DFT results

r2SCAN+rVV10 gives Ag(001) on top of TaN-terminated ε-Fe2N-type Ta2N(11−21) a separation work of 2.71 J/m2, a work of adhesion (limited to the metal's work of cohesion) of 2.59 J/m2, a contact angle θ of 0 degrees and an equilibrium interfacial distance d0 of 2.15 Å. r2SCAN+rVV10 predicts that TiAl(101)/Sr3SiO(100) (remark: this method failed a lab check: work of separation) has an ideal work of separation (W_sep) of 1.04 J/m2. r2SCAN+rVV10 gives Pt(111) on top of In2O3(110) (bixbyite type) (remark: this method failed a lab check: a work of adhesion's change between two substrates) a separation work of 1.75 J/m2 and a work of adhesion (limited to the metal's work of cohesion) of 1.75 J/m2. r2SCAN+rVV10 gives bilayer Hf5P2Te4 (remark: this method failed a lab check: work of separation) a work of adhesion (Wad) of 0.375 J/m2. r2SCAN+rVV10 gives Na(110) on top of Sr-terminated orthorhombic perovskite-type SrHfO3(010) (remark: this method failed a lab check: a work of adhesion's change between two substrates) a separation work of 0.550 J/m2, a work of adhesion (limited to the metal's work of cohesion) of 0.526 J/m2 and a contact angle θ of 0 degrees. r2SCAN+rVV10 predicts that Ti3Al(0001)/BaMg2P2(0001) (remark: this method failed a lab check: work of separation) has an ideal work of separation (W_sep) of 1.69 J/m2. r2SCAN+rVV10 predicts that Cmcm InI(001) on I4122 CdAs2(100), fit 2 has an ideal work of separation (W_sep) of 0.512 J/m2, a shortest interatomic distance across the interface of 2.77 Å and an interfacial dipole shift of 0.367 eV. r2SCAN+rVV10 predicts that LaCuO2(01-12)/monoclinic Ga2O3(100) has an ideal work of separation (W_sep) of 0.879 J/m2, a shortest interatomic distance across the interface of 1.98 Å and an interfacial dipole shift of -1.18 eV. r2SCAN+rVV10 predicts that R3m InSe(0001) on R3m CsGeI3(11-20) has an ideal work of separation (W_sep) of 0.122 J/m2, a shortest interatomic distance across the interface of 3.60 Å and an interfacial dipole shift of 0.0752 eV. r2SCAN+rVV10 predicts that TaMoN(001)/cubic CdSe(100) (remark: this method failed a lab check: work of separation) has an ideal work of separation (W_sep) of 0.954 J/m2. r2SCAN+rVV10 predicts that YOF(0001)/AgScO2(0001) has an ideal work of separation (W_sep) of 0.480 J/m2, a shortest interatomic distance across the interface of 2.31 Å and an interfacial dipole shift of -0.397 eV. r2SCAN+rVV10 gives Al(111)/CaH2(100) (remark: this method failed a lab check: work of separation) an ideal work of separation (W_sep) of 0.813 J/m2. r2SCAN+rVV10 predicts that LaSe(100)/CaMg2As2(10-11) (remark: this method failed a lab check: work of separation) has an ideal work of separation (W_sep) of 0.819 J/m2. r2SCAN+rVV10 predicts that MoO3(100)/CaP(10-10) has an ideal work of separation (W_sep) of 1.93 J/m2, a shortest interatomic distance across the interface of 1.65 Å and an interfacial dipole shift of 3.44 eV. r2SCAN+rVV10 predicts that rhombohedral InSe(0001)/InGaO3(0001) has an ideal work of separation (W_sep) of 0.248 J/m2, a shortest interatomic distance across the interface of 3.23 Å and an interfacial dipole shift of -0.324 eV. r2SCAN+rVV10 predicts that Ir(110)/AgAuF4(110) (remark: this method failed a lab check: work of separation) has an ideal work of separation (W_sep) of 1.68 J/m2. r2SCAN+rVV10 predicts that In(101)/Ru7B3(10-10), coincidence cell 2 has an ideal work of separation (W_sep) of 2.98 J/m2, a shortest interatomic distance across the interface of 2.43 Å and a contact potential across the interface of -0.825 eV. r2SCAN+rVV10 predicts that Mg2Sn(110)/SnO2(100), coincidence cell 2 has an ideal work of separation (W_sep) of 1.90 J/m2, a shortest interatomic distance across the interface of 1.93 Å and an interfacial dipole shift of -1.93 eV. r2SCAN+rVV10 predicts that Pt(100)/Ac(100) has an ideal work of separation (W_sep) of 4.48 J/m2, a shortest interatomic distance across the interface of 2.97 Å and a contact potential across the interface of 3.12 eV. r2SCAN+rVV10 gives TbZn(111)/TaO2(100) an ideal work of separation (W_sep) of 1.89 J/m2, a shortest interatomic distance across the interface of 1.98 Å and a contact potential across the interface of -0.613 eV. r2SCAN+rVV10 predicts that Pt2Si(112)/BaSrTi2O6(100) [perovskite (110)] (remark: this method failed a lab check: work of separation) has an ideal work of separation (W_sep) of 1.07 J/m2. r2SCAN+rVV10 gives F-43m BN(110) on I4/mmm La2O2Te(103) an ideal work of separation (W_sep) of 0.782 J/m2, a shortest interatomic distance across the interface of 1.42 Å and an interfacial dipole shift of 0.935 eV. r2SCAN+rVV10 gives Mo3Si(110)/Ca3SiO(100) (remark: this method failed a lab check: work of separation) an ideal work of separation (W_sep) of 2.28 J/m2. r2SCAN+rVV10 predicts that AuSn4(010)/TiC(100) has an ideal work of separation (W_sep) of 1.57 J/m2, a shortest interatomic distance across the interface of 2.15 Å and a contact potential across the interface of -0.250 eV. r2SCAN+rVV10 gives Cu2MgSiSe4(010)/hexagonal ZnS(10-10) [4H polytype] an ideal work of separation (W_sep) of 0.510 J/m2, a shortest interatomic distance across the interface of 2.27 Å and an interfacial dipole shift of -0.238 eV. r2SCAN+rVV10 gives HfN(100)/Ti4O5(100), coincidence cell 3 an ideal work of separation (W_sep) of 1.85 J/m2, a shortest interatomic distance across the interface of 2.06 Å and a contact potential across the interface of -0.604 eV. r2SCAN+rVV10 predicts that Xe(100)/Ba2ZnN2(001), coincidence cell 2 has an ideal work of separation (W_sep) of 0.187 J/m2, a shortest interatomic distance across the interface of 4.02 Å and an interfacial dipole shift of -0.440 eV. r2SCAN+rVV10 gives Ca4Al6O13(100)/Li3NbO4(100) an ideal work of separation (W_sep) of 1.23 J/m2, a shortest interatomic distance across the interface of 1.77 Å and an interfacial dipole shift of -0.129 eV. r2SCAN+rVV10 predicts that cubic La(111)/Au(111) has an ideal work of separation (W_sep) of 2.97 J/m2, a shortest interatomic distance across the interface of 2.93 Å and a contact potential across the interface of -1.90 eV. r2SCAN+rVV10 gives AlInAs2(100) [zincblende (110)]/SrV2O6(001) an ideal work of separation (W_sep) of 0.582 J/m2, a shortest interatomic distance across the interface of 1.78 Å and an interfacial dipole shift of 0.750 eV. r2SCAN+rVV10 gives Al(110)/Ir2Si(010), coincidence cell 3 an ideal work of separation (W_sep) of 3.77 J/m2, a shortest interatomic distance across the interface of 2.40 Å and a contact potential across the interface of -1.06 eV. r2SCAN+rVV10 gives GaP(100)/CuSbS2(001) an ideal work of separation (W_sep) of 0.659 J/m2, a shortest interatomic distance across the interface of 2.31 Å and an interfacial dipole shift of 0.367 eV.